DFT results

crystal  space group  functional  B0 [GPa]  measured
Ba2GeAs2P2  I212121  r²SCAN  45  -
InZrCu2  Fm-3m  r²SCAN+rVV10  135  -
thallium monoselenide (TlSe)  I4/mmm  r²SCAN  44  TlSe (TlSe type (TlSe I), I4/mcm): bulk modulus 26.8 GPa (polycrystal, 298 K, high-pressure X-ray diffraction)
Bi2O(SeO3)2  P42/ncm  r²SCAN+rVV10  95  -
ordered Ba0.5Sr0.5F2  I41/amd  r²SCAN  67  -
MnLiNa2F5  Ima2  r²SCAN+U  51  -
SnIn3O6  Ia-3  r²SCAN+rVV10  163  -
GaLiB2O5  Ima2  r²SCAN  123  -
MgAl2Nb4O10  Pnnm  r²SCAN  172  -
AuScSi  F-43m  r²SCAN  103  -
Co4ZrLu  F-43m  GGA-PBEsol  187  -
silicon monoarsenide (SiAs)  R3m  r²SCAN+D4  37  -
Si3As4O12  I-43d  r²SCAN+rVV10  33  -
Cr3Cs2Te4  C2/c  r²SCAN  15  -
ZnHg4As2Br4  I-4  r²SCAN+rVV10  21  -
CuNOF4  C2/m  r²SCAN+rVV10  45  -
SnMgTl2Se4  I-42m  r²SCAN+rVV10  31  -
CdAu4Ag4  I4/mmm  r²SCAN  121  -
Sr7Pb2Be6Ti8O31  C2  r²SCAN  153  -
HgSbAs  R3m  r²SCAN+rVV10  19  -
LiK3GeO4  Pbca  r²SCAN  49  -
VNa2O2F  C2/m  r²SCAN+U  103  -
Mg6Si4C4O7  P-3m1  GGA-PBEsol  178  -
Ti7MnFe16Si8  R3m  r²SCAN  249  -
Zn3InPS3  R3m  r²SCAN+rVV10  75  -
Mo4TcSiB2  I4/mcm  r²SCAN  293  -
Y5Si2Sb2  Cmce  r²SCAN  63  -
Ca4Al6O13  I-43m  r²SCAN  101  -
ordered Cd0.25Zn0.75Se  C2  r²SCAN+rVV10  64  -
CuBF5  P4/n  r²SCAN+U+rVV10  55  -
CdZr2C  R-3m  GGA-PBEsol  116  -
Hg2Li4P2Se  P-3m1  r²SCAN+rVV10  47  -